Computed values

Within r2SCAN, LuO(OH) (P21/m) (remark: without LO-TO splitting) is found to have a highest Γ-point phonon frequency of 3808 cm⁻¹. Li2SrNb2O7 (Cmcm) was studied in HSE06 (remark: without LO-TO splitting), where its highest Γ-point phonon frequency equals 906 cm⁻¹. Within r2SCAN, SrSnO₃ (R-3c) (remark: without LO-TO splitting) is found to have a highest Γ-point phonon frequency of 767 cm⁻¹. Within HSE06, MgCN₂ (P6₃/mmc) (remark: without LO-TO splitting) is found to have a highest Γ-point phonon frequency of 2322 cm⁻¹.